Computed values

## magnesium titanium iridium silicide Mg₂TiIr₅Si₂ (P4/mbm, tetragonal)
DFT-r2SCAN results
mean atoms-in-molecules (AIM) basin volume for Mg: 5.4 Å³
mean atoms-in-molecules (AIM) basin volume for Ti: 9.0 Å³
mean atoms-in-molecules (AIM) basin volume for Ir: 22.6 Å³
mean atoms-in-molecules (AIM) basin volume for Si: 8.2 Å³